Computed values

Formula	System	Functional	Remark	ΔEel for the reaction [eV]	ΔrG at 200 °C, pi = 1 bar for every gas [eV]	ΔrG at 300 °C, pi = 1 bar for every gas [eV]	ΔrG at 400 °C, pi = 1 bar for every gas [eV]
reaction 7/2 [Al(N(CH3)2)3]2(g) + ZrF4(g) → ZrAl3(s) + 4 AlF(g) + 21 CH3NCH2(g) + 21/2 H2(g)	-	rev-vdW-DF2	this method missed its lab check, putting depositions too far uphill	41.69	14.43	9.61	4.78
reaction 4 Ti(CH3)Cl3(g) + 3/2 N2H4(g) → TiN(s) + 3 TiCl4(g) + 4 CH3(g) + 2 NH3(g)	-	optB88-vdW//rev-vdW-DF2	this method missed its lab check, putting depositions too far uphill	1.23	-1.17	-1.59	-2.00
the reaction Rh(C2H4)2Cp(g) + 5 HCOOH(g) → Rh(s) + 2 C2H4(g) + 10 CO(g) + 15/2 H2(g)	-	rev-vdW-DF2	this method missed its lab check, putting depositions too far uphill	11.99	0.83	-1.06	-2.96
the reaction Ir(EtCp)(cod)(g) + 1/2 CH3OH(g) → Ir(s) + cod(g) + EtCpH(g) + 1/2 HCHO(g)	EtCpH: 1-ethylcyclopentadiene, cod: 1,5-cyclooctadiene	RPBE//rev-vdW-DF2	this method missed its lab check, putting depositions too far uphill	0.10	-0.96	-1.17	-1.37
the reaction Ru(CH2CHCHCH2)(PhEt)(g) + 8 N2O(g) → Ru(s) + PhEt(g) + 4 CO2(g) + 3 H2(g) + 8 N2(g)	PhEt: ethylbenzene	r2SCAN+rVV10//rev-vdW-DF2	this method missed its lab check, putting depositions too far uphill	-19.91	-25.51	-26.50	-27.51
reaction Cu(hfac)(cod)(g) + 3 AlH3(N(CH3)3)(g) → CuAl2(s) + AlH2(hfac)(g) + cod(g) + 3 N(CH3)3(g) + 7/2 H2(g)	cod: 1,5-cyclooctadiene, hfac: hexafluoroacetylacetonate	r2SCAN+rVV10//rev-vdW-DF2	this method missed its lab check, putting depositions too far uphill	-1.31	-4.29	-4.86	-5.43
reaction Al(CH3CH(CH2)CH3)3(g) + Ru(chd)(CO)3(g) → RuAl(s) + chd(g) + 3 CH3C(CH2)CH3(g) + 3 CO(g) + 3/2 H2(g)	chd: 1,3-cyclohexadiene	RPBE//rev-vdW-DF2	this method missed its lab check, putting depositions too far uphill	2.54	-2.63	-3.58	-4.52
the reaction 1/2 [Cu(Me-amd)]2(g) → Cu(s) + 1/2 HMe-amd(g) + 1/2 CH3CHNCH3(g) + 1/2 HCN(g)	HMe-amd: N,N'-dimethylacetamidine, Me-amd: N,N'-dimethylacetamidinate	r2SCAN+rVV10//rev-vdW-DF2	this method missed its lab check, putting depositions too far uphill	0.30	-0.62	-0.79	-0.97
the reaction HfI4(g) + 4/3 Si3H8(g) → HfSi2(s) + 2 SiI2(g) + 16/3 H2(g)	-	optB88-vdW//rev-vdW-DF2	this method missed its lab check, putting depositions too far uphill	2.91	-0.01	-0.55	-1.11
Ni(CH₂CHCH₂)₂(g) + 14/15 Si₃H₈(g) → NiSi₂(s) + 4/5 SiH₃CH₂CHCH₂(g) + 9/5 C₂H₄(g) + 29/15 H₂(g)	-	rev-vdW-DF2	this method missed its lab check, putting depositions too far uphill	-2.23	-3.70	-4.00	-4.30
reaction PtF6(g) + 1/2 B2H6(g) → Pt(s) + BF3(g) + 3 HF(g)	-	r2SCAN+rVV10//rev-vdW-DF2	this method missed its lab check, putting depositions too far uphill	-12.00	-13.56	-13.89	-14.22
reaction Co(Me-amd)2(g) + 4 Zn(C2H5)2(g) → Co(s) + 4 Zn(g) + 10 C2H4(g) + 4 HCN(g) + 7 H2(g)	Me-amd: N,N'-dimethylacetamidinate	RPBE//rev-vdW-DF2	this method missed its lab check, putting depositions too far uphill	12.64	-2.07	-4.68	-7.28
reaction 3 MoO2Br2(g) + 7 SiCl4(g) + 11 H2(g) → Mo3Si(s) + 6 SiBrCl3(g) + 10 HCl(g) + 6 H2O(g)	-	optB88-vdW//rev-vdW-DF2	this method missed its lab check, putting depositions too far uphill	5.29	4.80	4.47	4.15
reaction Mo(CO)6(g) + N2H4(g) → MoN(s) + 6 CO(g) + 1/2 H2(g) + NH3(g)	-	RPBE//rev-vdW-DF2	this method missed its lab check, putting depositions too far uphill	2.90	-1.25	-2.01	-2.76
reaction Co(acac)3(g) + SiH4(g) → CoSi(s) + 9/2 C2H4(g) + 6 CO(g) + 7/2 H2(g)	acac: acetylacetonate	r2SCAN+rVV10//rev-vdW-DF2	this method missed its lab check, putting depositions too far uphill	11.31	1.41	-0.40	-2.20
the reaction Ni(EtCp)2(g) + Al(CH3)3(g) + 1/2 H2(g) → NiAl(s) + 2 cyclo[C(CHCH3)CHCHCHCH](g) + 3 CH4(g)	-	r2SCAN+rVV10//rev-vdW-DF2	this method missed its lab check, putting depositions too far uphill	-1.45	-2.89	-3.18	-3.46